Simulation summary

Ag2PdO2 in Immm, +3.6% biaxial strain in the (001) plane, other dimensions held by MACE-MPA-0 (machine-learned potential) -> E$_{strained}$ − E$_{unstrained}$ 22.92 meV/atom, average in-plane stress (tensile positive) 6.491 GPa
rutile NiF$_2$ in P4$_2$/mnm, (001) in-plane biaxial strain of +0.8% by MACE-MPA-0 (machine-learned potential) (remark: without LO-TO splitting) -> top zone-centre optical mode 463 cm⁻¹